DFT results

r²SCAN+rVV10//rev-vdW-DF2 run on overlayer of CHC on Si-terminated HfSi(210) (b < c < a setting), A = 1.07 nm² (remark: not checked against measurements) finished: integral formation energy per adsorbate at 0.9 nm⁻², CH₄(g)/H₂(g) references = 3.16 eV, integral formation energy per adsorbate at 1.9 nm⁻², CH₄(g)/H₂(g) references = 3.17 eV, integral formation energy per adsorbate at 2.8 nm⁻², CH₄(g)/H₂(g) references = 3.18 eV, integral formation energy per adsorbate at 3.7 nm⁻², CH₄(g)/H₂(g) references = 3.20 eV, integral formation energy per adsorbate at 4.7 nm⁻², CH₄(g)/H₂(g) references = 3.34 eV, integral formation energy per adsorbate at 5.6 nm⁻², CH₄(g)/H₂(g) references = 3.46 eV
r²SCAN+rVV10//rev-vdW-DF2 run on the reaction CHCHCHCO* → CHCHCH* + CO* on Rh(211) (remark: not checked against measurements; the slab's lower magnetic state isn't used) finished: reaction energy relative to isolated adsorbed species, without coadsorbate interactions = -0.80 eV
DFT (r2SCAN) run on interstitial H in amorphous Ga-Zn oxide (Ga:Zn = 5:1), charge -1, as a hydroxyl whose O is bonded to Ga at 1.88 Å, Ga at 2.10 Å, with the next O 2.29 Å from H (remark: a learned potential made the glass; this method's wavenumbers just missed their lab check) finished: ω(O-H), harmonic stretch = 3669 cm^-1, d(O–H) = 0.970 angstrom, Bader charge of H = 0.60 e
rev-vdW-DF2//r²SCAN+rVV10 run on atomic I adsorbed on α-cristobalite SiO2(101) with 4.9 single silanols per nm², 0.61/nm² coverage (remark: the same calculation in r2SCAN+rVV10 missed its lab check) finished: adsorption energy E_ads (negative = exothermic) = -0.37 eV, adsorption energy with respect to 1/2 I2(g) = 0.75 eV